Simulation summary

Task: estimate the hybrid DFT (HSE06) result for Sn6SiO8 in F-43m.
Answer: computed least direct gap 2.56 eV

Task: estimate the HSE06+D3 result for BiPS4 in P4/nbm.
Answer: computed least direct gap 1.22 eV, computed band gap with spin-orbit coupling 0.90 eV, density 4.62 g/cm³ and energy above competing phases 114 meV/atom
Measurements on BiPS4 (Ibca) find a density of 4.18 g/cm³ (single crystal, directly measured density).

Task: estimate the hybrid DFT (HSE06) result for AlHgCsF6 in Imma.
Answer: computed least direct gap 4.58 eV

Task: estimate the hybrid DFT (HSE06) result for ordered Cs0.75Rb0.25Pb in Cmcm.
Answer: computed least direct gap 0.70 eV

Task: estimate the PBE0 result for MnKO2 in Pmn21.
Answer: computed least direct gap 4.66 eV and density 3.91 g/cm³

Task: estimate the hybrid DFT (HSE06) result for LaPO4 in I-42m.
Answer: computed least direct gap 6.80 eV
Measurements on LaPO4 (P21/c) find a band gap of 8.7 eV.

Q: What does hybrid DFT (HSE06) give for ordered Rb1.5Li0.5O in P42/mnm?
A: The computed least direct gap is 2.63 eV.

Q: What does hybrid DFT (HSE06) give for stannite-type SnHgCu2Se4?
A: The computed least direct gap is 0.32 eV.
In experiments on SnHgCu2Se4 (I-42m), the band gap is 0.17 eV (stannite, 300 K, direct).

Task: estimate the hybrid DFT (HSE06) result for low-temperature orthorhombic NaCN in Pmmn.
Answer: computed least direct gap 7.09 eV, density 1.67 g/cm³ and energy above competing phases 186 meV/atom
In experiments on NaCN (cubic, NaCl type (NaCN I), Fm-3m), the density is 1.599 g/cm³ (293 K).

Task: estimate the hybrid DFT (HSE06) result for PbCdSe2 in P3m1.
Answer: computed least direct gap 1.69 eV

Q: What does hybrid DFT (HSE06) give for tetragonal WBaO4?
A: The computed least direct gap is 6.39 eV.

Task: estimate the DFT (r2SCAN) result for Mo3In2O12 in R3.
Answer: computed least direct gap 4.45 eV

Task: estimate the hybrid DFT (HSE06) result for LuAsO3 in P21/m.
Answer: computed least direct gap 3.98 eV, density 8.06 g/cm³ and energy above competing phases 152 meV/atom

Q: What does HSEsol give for PbLi2F6 in P321?
A: The computed least direct gap is 5.75 eV, the computed band gap with spin-orbit coupling is 5.76 eV, the density is 5.28 g/cm³ and the energy above competing phases is 40 meV/atom.

Q: What does hybrid DFT (HSE06) give for weissbergite (TlSbS2) in P-1?
A: The computed least direct gap is 1.89 eV.
Experiment gives it a smallest direct gap of 1.69 eV (300 K, reflectivity).

Task: estimate the hybrid DFT (HSE06) result for YSeCl7 in R3.
Answer: computed least direct gap 3.22 eV